First-principles data

DFT (r2SCAN) run on (101̄0) CoSn surface (space group P6₃/mmc, No. 194), 10.0 Å film finished: work function φ = 4.29 eV
DFT (LDA) run on (110) Hf₅CoZn₄ surface (space group P4/mmm, No. 123), 9.1 Å film (remark: doubtful: it includes the strain energy of another functional's geometry) finished: γ_surf = 2.36 J/m2